Q: What does r²SCAN + transition-state theory give for amorphous indium gallium zinc oxide (In:Ga:Zn = 4:1:1 in atomic ratio) with interstitial hydrogen (174-atom supercell, sample 7) (remark: a learned potential made the glass; not checked against measurements)?
A: The H/D isotope effect on diffusivity (DH/DD) at 100 °C is 2.2, the H/D isotope effect on diffusivity (DH/DD) at 200 °C is 1.8, the H/D isotope effect on diffusivity (DH/DD) at 300 °C is 1.6 and the H/D isotope effect on diffusivity (DH/DD) at 400 °C is 1.5.

Q: What does PBEsol ΔSCF on HSE06 geometries give for a Si atom (bonded to 3 N at 1.76 to 1.80 Å and 1 Si at 2.42 Å; 1.6 Å from the defect's centre; 5.9 Å into the amorphous Si3N4 from the interface) at an N vacancy (charge +1; 4.6 Å into the amorphous Si3N4 from the interface) in a stack of SiO2/Si3N4 interface (remark: atoms' shifts narrowly missed their lab check; one small model of the interface; the frozen core made Si's shifts 12% too large in test molecules)?
A: The change in the same atom's Si 2p binding energy on introducing the defect is -0.09 eV, the Si 2p ΔBE, initial-state part (with defect minus without, same atom) is 0.24 eV and the final-state (screening) contribution to the Si 2p binding energy shift relative to the same atom in the defect-free structure is -0.33 eV.

Task: estimate the PBEsol ΔSCF on r²SCAN+rVV10 geometries result for an In atom (bonded to 3 C and N) of gaseous (3-dimethylaminopropyl)dimethylindium (InMe2(dmp)) (isolated-molecule calculation) (remark: its lab check passed, but lacked some of these elements; its calibration, in a metal, may not carry over).
Answer: In 3d5/2 core-electron binding energy (CEBE) relative to vacuum after calibration to a single measured line 449.16 eV

Task: estimate the rev-vdW-DF2 result for Ge in place of one Si atom 1.9 Å below the Si-terminated NbSi2(10-12) surface.
Answer: z(Ge) − z(top atoms of clean surface) -1.87 Å, off-center displacement of Ge 0.03 Å, shortest d(Ge–Si) 2.53 Å, shortest d(Ge–Nb) 2.59 Å, Bader net atomic charge Q(Ge) -0.50 e and maximum host-atom displacement 0.12 Å